Simulation summary

formula	symmetry	system	method	remark	result
BF₃* on Mo(110)	-	-	detailed balance with unit sticking on r²SCAN+rVV10//rev-vdW-DF2	the same calculation in rev-vdW-DF2 missed its lab check on binding energies	log10 of the desorption rate constant in s⁻¹ at 200 °C 7.1; log10 of the desorption rate constant in s⁻¹ at 300 °C 8.7; log10 of the desorption rate constant in s⁻¹ at 400 °C 9.7
a free-standing (112) film of 8 cation layers cut from tetragonal (P42/nmc) ZrO2	-	indexed on a 3.6 × 3.6 × 5.2 Å cell, 2×1 cell, bare	r²SCAN+rVV10	this method missed its lab check; it may have no barrier to the lower form; only metastable	(d_1,2 − d_bulk)/d_bulk for cation planes numbered from the surface (mean over both sides of the slab) -16.2 %; (d_2,3 − d_bulk)/d_bulk for cation planes numbered from the surface (mean over both sides of the slab) 9.8 %; (d_3,4 − d_bulk)/d_bulk for cation planes numbered from the surface (mean over both sides of the slab) -2.0 %; (d_4,5 − d_bulk)/d_bulk for cation planes numbered from the surface (mean over both sides of the slab) 1.1 %
amorphous HfO2 with 6.7 OH per nm²	-	reaction O-H* + HfCp2Cl2 → O-Hf(C5H5)2Cl* + HCl (HfCp2Cl2 = dichlorobis(cyclopentadienyl)hafnium) at a full inhibitor layer of acetylacetone (enol) (bound by Hacac + OH* → C5H7O2* + H2O; 3.3 per nm²), less one molecule per cell,, 1.19 nm² cell	r²SCAN+rVV10	not checked against measurements; a spectator ligand has slipped on or left its metal; one patch of a glass that a learned potential made	reaction energy between isolated reactants and isolated products 2.64 eV
monoclinic (P21/c) Hf0.5Zr0.5O2 with B on 12.5% of the cation sites and compensating vacancies on 3.12% of the O sites	-	stress-free, one quasi-random Hf14Zr14B4O62 cell	HSE06 on r²SCAN+rVV10 geometries	not checked against measurements	energy referenced to the polar Pca21 structure -79.3 meV per formula unit
Mo₃Si (trimolybdenum silicide)	Pm3̄n	H trapped at a vacancy of Si, nearest neighbors of H: 3 Mo	DFT (r2SCAN)	-	closest H-Mo contact 1.97 angstrom; H offset from the closest perfect-lattice Si position (a vacancy) 1.13 angstrom
gas-phase dissociative ionization e⁻ + CNMe → CN + CH3⁺ + 2 e⁻	-	parent molecule: methyl isocyanide	B2GP-PLYP-D3(BJ)//ωB97X-D3(BJ)	this method's mean absolute error is over its lab check's limit	minimum energy thermochemically required for the reaction at 0 K 14.08 eV
aqueous conversion of [Ce(HO2)(H2O)7]³⁺ (distorted capped square antiprismatic, singlet, ligand bound by 1 O and 1 OH, protonated at coordinated O) to [Ce(HO2)(H2O)6]³⁺ (square antiprismatic, singlet, ligand bound by 1 O and 1 OH, protonated at coordinated O)	-	balanced by liquid water; ligand, in any protonation state: peroxide	LC-ωPBE-D3(BJ)/SMD//B3LYP-D4 with no outer waters	not checked against measurements	ΔG°(25 °C) 0.9 kJ/mol
Co(CO)3(NO) adsorbed on Si-terminated CoSi2(111) precovered with 2.7 Co per nm²	-	1.12 nm² cell	RPBE//rev-vdW-DF2	the same calculation in rev-vdW-DF2 missed its lab check on clean surfaces; an adsorbed state may be short-lived; it may split as it lands	Ead (negative = bound) -0.65 eV
gas-phase silylation Co(acac)2 + SiH4 → Co(SiH3)(acac) + Hacac	-	Hacac: acetylacetone (enol), acac: acetylacetonate	ωB97X-D3(BJ)	-	reaction entropy ΔSr (298 K, 1 bar) 64.5 J/(mol K); reaction zero-point energy change ΔE_ZPE 7.8 kJ/mol
bare amorphous InGaZnO4	-	F atom (bonded to Ga of the surface; F-surface Ga 1.74 Å) of reacted XeF2 (split into Xe (on Zn) and 2 × F (on Ga)), coverage 0.86 per nm²	PBEsol ΔSCF on r²SCAN+rVV10 geometries	its lab check passed, but had no case like this; one small patch, and a learned potential made the glass; other products may be lower	EB(F 1s) (adsorbate-free surface E_vac = 0, calibrated to one experimental line) 690.18 eV
SiO₂ on pseudomorphic Si₀.₇₅Ge₀.₂₅(001) with the in-plane lattice constant of Si	-	Si dangling bond (backed by two Si and one Ge, a model of the Pb1 centre) near the interface, 1.0 Å into the Si0.75Ge0.25 from interface 1, total charge 0, reaction: Si• + HF → Si-F + H	r²SCAN + transition-state theory with a kT/h prefactor	one path at one site in one model; a route with other bond changes is lower; an end point may not be fully relaxed; more than one step, with one saddle converged; not checked against measurements	log10 of the reverse-reaction rate per second with zero-point vibrational energy correction, 125 °C -1.7; log10 of the reverse-reaction rate per second with zero-point vibrational energy correction, 400 °C 4.5
amorphous SiO2 with 4.1 OH per nm², carrying the product of Ru(chd)(CO)3 → Ru(chd)(CO)2* + CO	-	reaction Ru(chd)(CO)2* + H2 → RuH(CO)2(chd·H)*, 1.45 nm² cell	HSE06-D3(BJ)//r²SCAN+rVV10	not checked against measurements; one patch of a glass that a learned potential made; the precursor's own reaction is doubtful; the slab has a lower form	ETS − EIS, with the adsorbed state as initial state (IS) 1.36 eV; ETS − E(separated reactants) 1.34 eV; ΔE, separated reactants → adsorbed products -0.21 eV
Al in place of Hf paired with a vacancy of O at the 180° domain wall on (010) in polar orthorhombic (Pca21) HfO2	-	with the tetragonal pattern kept and the polar layers in register, charge +1, defect at (0, 0, 0) and (-0.25, -0.25, 0.25) of the non-polar parent's cell, 3-fold O site, one defect per 53 Å² of wall	r²SCAN on r²SCAN+rVV10 geometries	not checked against measurements; the wall slides freely from some places; the wall is held partway through a step, so it depends on the defects' spacing; uncorrected for its images' field, which can attract the wall	defect binding energy at the domain wall, where positive values favour binding 1.086 eV
Ir	Fm-3m	free-standing 0.95 nm thick (110) film, 7 atomic layers	DFT (r2SCAN)	-	relaxed interlayer spacing d_1,2 (layers numbered from the top) 1.170 angstrom; relaxed interlayer spacing d_2,3 (layers numbered from the top) 1.460 angstrom; relaxed interlayer spacing d_3,4 (layers numbered from the top) 1.323 angstrom
the gas-phase reaction Ti(tBu)(NMe2)3 → Ti(NMe2)3 + tBu	-	-	PBE0-D3(BJ)	-	reaction enthalpy for bond cleavage at 298 K 208.0 kJ/mol; ΔrS(298 K, 1 bar) 208 J/(mol K)
P substituting for Ti at the coincidence interface of C54 TiSi2(001) with Si-terminated 3C-SiC(111)	-	1 solute per 0.59 nm², 3:7 surface-cell coincidence, twist 10.7°, SiC strain 1.6% and 1%, axes set so that a < b < c	DFT (r2SCAN)	this method missed its lab check; an idealized interface, with no sites tried inside the SiC; the two sides sheared, so it depends on the coverage; includes a transfer of charge that parted faces wouldn't have	Rice-Wang change in work of separation per solute atom, solute on the SiC fracture surface (negative if embrittling) -2.11 eV; ΔW_sep (solute on the SiC fracture surface) -0.57 J m-2
gaseous SeOCl⁺	-	singlet, cation of: chlorooxoselenium	ωB97X-D3(BJ)	-	Hirshfeld partial charge on selenium 0.88 e; Hirshfeld partial charge on oxygen -0.09 e; Hirshfeld partial charge on chlorine 0.21 e
Zr + Mo system (two neutral atoms in free space)	-	lowest state found, classical two-body scattering using the repulsive portion of V(R), COM collision energy	scalar-relativistic PBE0	not checked against measurements	elastic momentum-transfer cross section Qm at 100 eV 4.45 Å²; elastic momentum-transfer cross section Qm at 300 eV 2.99 Å²; elastic momentum-transfer cross section Qm at 1000 eV 1.71 Å²; elastic momentum-transfer cross section Qm at 3000 eV 0.891 Å²
one Mo atom on free-standing monolayer 1H-WSe2 with one W vacancy	-	-	HSE06+rVV10 on r²SCAN+rVV10 geometries	the same calculation in r2SCAN+rVV10 missed its lab check	E_bind at the most favourable binding site, free-atom reference, positive when bound 12.59 eV; ETS − E_free atom for penetration through the sheet -4.20 eV; energy of the most strongly bound site measured from the adatom state on the pristine sheet -11.84 eV; energy difference between the penetration transition state and an adatom on the pristine sheet, positive if the transition state is higher -3.44 eV
indium-doped wurtzite GaN (16.7% of cation sites)	-	film orientation (0001), -3% biaxial strain, Ga₄₀In₈N₄₈ simulation cell, one quasi-random structure	r²SCAN+rVV10	-	mean Z* of Ga normal to the c axis 2.62 e; average cc component of the Born effective charge tensor of Ga 2.80 e; mean Z* of In normal to the c axis 2.74 e; average cc component of the Born effective charge tensor of In 2.90 e; mean Z* of N normal to the c axis -2.64 e; average cc component of the Born effective charge tensor of N -2.82 e
bare Ru(0001)	-	reaction CoCp(CO)2 → Co(C5H5)(CO)* + CO* (CoCp(CO)2 = dicarbonyl(cyclopentadienyl)cobalt) at a full inhibitor layer of (dimethylamino)trimethylsilane (bound by SiMe3(NMe2) → SiC5H14N* + ½ H2; 1.9 per nm²), less one molecule per cell,, 1.57 nm² cell	optB88-vdW//r²SCAN+rVV10	not checked against measurements	ETS − E(separated reactants) -2.96 eV
Si₃Ge (P-4m2) doped with 7.5×10²⁰ cm⁻³ phosphorus (2.08% of the Si sites)	-	ordered alloy, periodic array of neutral dopants, site beside 4 Si, at the undoped r2SCAN lattice, site symmetry -42m, no spin-orbit coupling	DFT (r2SCAN)	the same calculation in HSE06 missed its lab check; another form is close in energy, and other methods may prefer it	rigid-band optical mass m*_opt along c of the undoped crystal at matched electron density 0.426 m0; optical effective mass for E ⊥ c (pure host, rigid bands, equal electron count) 0.453 m0
a free-standing (101) film of 5 cation layers cut from tetragonal (P42/nmc) Hf0.5Zr0.5O2	-	indexed on a 3.6 × 3.6 × 5.2 Å cell, Hf and Zr in alternate planes, with 3 HCl taken up on each face per 45 Å² cell	r²SCAN+rVV10	not checked against measurements; it may have no barrier to the lower form; sensitive to the arrangement of H; only metastable	avg. bond length of H₂O bound to 1 cation (higher-E_vac face) 2.18 angstrom; average H₂O Bader charge on the termination with the higher vacuum level (species bound to 1 cation) 0.02 e
B19 AuCd	-	(101) surface orientation, [010] transport direction, no grain boundaries, purely diffuse surface scattering	r²SCAN + a Boltzmann size-effect model	not checked against measurements; its bulk resistivity comes from a calculation that missed its lab check	electrical resistivity at T = 295 K for a square cross-section interconnect line with 5 nm width 26.7 μΩ-cm; electrical resistivity at T = 295 K for a square cross-section interconnect line with 10 nm width 17.6 μΩ-cm; electrical resistivity at T = 295 K for a square cross-section interconnect line with 20 nm width 12.9 μΩ-cm